First-principles data

1. SrLa7Cr4Ru4O24 in P1, transition: Curie: r2SCAN fit to orders Curie temperature TC in the mean-field approximation (energy-mapping method) 381 K, Curie–Weiss temperature ΘCW from exchange parameters fitted to magnetic orderings 345 K, spin-wave bandwidth from exchange constants fitted to magnetic orderings 198 meV, magnon stiffness by total-energy mapping analysis 479 meV Å²